Computed values

Compound	System	Functional	Ionization potential [eV]
In5GaTe2Se4	sheet	DFT-PBE	5.66